Calculations on the reaction TiCl3* → TiCl2* + Cl* (further dissociation; following TiCl4 → TiCl3* + Cl*; the grafted Ti is bonded to two Ge of the surface) on bare Ge(100) surface with buckled (asymmetric) dimers ordered p(2×2) (in-plane supercell area 1.28 nm²) with rev-vdW-DF2//r2SCAN+rVV10 (remark: not checked against measurements; a spin crossing wasn't calculated; a state may be no true minimum) yield a reverse barrier height E_b,rev of 0.30 eV.